{"compound": "amorphous InGaZnO4 (cooled at 270 K/ps)", "system": "Ga atom (bonded to 4 O; 2.73 Å from the defect) at an O vacancy (charge +2; the missing O was bonded to 1 In, 1 Ga and 2 Zn; nearest metals Zn at 1.6 Å, In at 2.3 Å, Zn at 2.3 Å, Ga at 2.7 Å and In at 3.4 Å)", "method": "HSE06 on r2SCAN geometries", "remark": "such values missed their lab check; a learned potential made the glass", "⁷¹Ga quadrupolar coupling constant C_Q [MHz]": -22.2}